Calculated properties

RPBE run on Mn substituting for Cu at the coincidence interface of Al-terminated θ-CuAl2(001) with Ti(0001), one solute atom per 1.08 nm², matched at 3:15 surface cells, rotated by 15°, Ti strained by 0.1% and -3.6% (remark: the same calculation in r2SCAN missed its lab check; an idealized interface, with no sites tried inside the Ti; the partner has distorted; the interface was relaxed in a higher electronic state; the conductor would break within itself first; the fracture surfaces are metastable) finished: Rice-Wang change in the work of separation per solute atom (negative if embrittling) (solute on the Ti fracture surface) = 1.03 eV
PBEsol run on Co impurity in a Σ5(001) twist boundary of FCC Cu, segregant areal density 1.56 nm^-2 (remark: the same calculation in r2SCAN missed its lab check; the functionals disagree on the sign) finished: segregation energy from its most stable site in bulk Cu (negative if bound) (most stable site) = 0.17 eV
r²SCAN run on In-Ga-Zn oxide (amorphous, 2:3:1 metal atomic ratio), O atom (bonded to 3 In and 1 Zn; 3.38 Å from the defect) at an O vacancy (charge +2; the missing O was bonded to 3 In; nearest metals In at 2.2 Å, In at 2.4 Å, In at 2.7 Å, Ga at 2.8 Å and Zn at 3.3 Å) (remark: such values missed their lab check; a learned potential made the glass) finished: quadrupole coupling C_Q of ¹⁷O = -2.18 MHz, field-gradient asymmetry η = 0.56
HSE06 run on isolated Au adatom on a freestanding 2H-phase WSe2 monolayer biaxially stretched by 4% (remark: not checked against measurements) finished: binding energy of the free neutral atom to the sheet (positive if bound) = 0.44 eV
HSE06 run on α-Al2O3, Hf substituting for Al complexed with Zr substituting for Al, most favourable atomic arrangement for each defect charge (remark: its two charges lie on unlike sites or axes; not checked against measurements) finished: transition level above valence band (0/-1) = 6.79 eV, pressure coefficient of the transition level's height above the valence band (0/-1) = 21 meV/GPa, pressure coefficient of the transition level's depth below the conduction band (0/-1) = 30 meV/GPa
r2SCAN on HSE06 geometries run on beta-Si3N4, Ge substituting for Si complexed with Si on the N site, charge +2, spin 1/2, on the N site with 3 Si at a mean 1.74 Å, about Cs symmetry, nucleus: N with 3 Si at 1.74 to 1.75 Å, 2.74 Å from the atom with the most spin, mean of 2 alike finished: quadrupole coupling eQVzz/h of ¹⁴N = -2.06 MHz, net spin on the atom (in its Voronoi cell) = 0.073 electrons
r2SCAN+rVV10 run on free-standing α-PbO2-type (Pbcn) TiO2(110) slab with 4 cation layers, Miller indices referred to a 4.5 × 5.5 × 4.9 Å cell, 2 H2O adsorbed per 35 Å² surface cell on each side (remark: not checked against measurements) finished: mean bond length in cation layer 1 (counted from the surface, mean of both faces) = 1.937 Å, mean bond length in cation layer 2 (counted from the surface, mean of both faces) = 1.941 Å
ωB97M-V/SMD//B3LYP-D4 with 12 explicit outer waters and a learned potential's vibrations run on aqueous conversion of [Ti(C6H6O7)(OH)(H2O)2] (octahedral, doublet, ligand bound by 1 alcohol OH and 2 carboxyl O, protonated at carboxyl O and coordinated alcohol O) to [Ti(C6H5O7)(H2O)3] (octahedral, doublet, ligand bound by 1 alcohol O and 2 carboxyl O, protonated at carboxyl O), balanced by liquid water; ligand, in any protonation state: citrate (remark: not checked against measurements; unsure by about 10 kJ/mol) finished: standard Gibbs energy change at 25 °C = 7.0 kJ/mol